Calculated properties

With RPBE ΔSCF on r2SCAN+rVV10 geometries, we obtain for a surface Ta atom (bonded to 3 N, and to N of the adsorbate; level with the adsorbate-free surface's top heavy atom) beside reacted NF3 (split into N (on Ta) and 3 × F (on Ta)) on TaN(100) (cubic, clean, distorted) (adsorbed at a surface density of 0.65 × 10¹⁴ per cm²) (remark: its lab check passed, but had no case like this; the thin slab distorts; the surface is metastable, as it has a lower form; the slab is probably too thin, so it may be 0.4 eV off; its calibration, in a metal, may not carry over; other products may be lower) a Ta 4f7/2 core-level binding energy relative to EF (calibrated against one experimental peak) of 23.48 eV.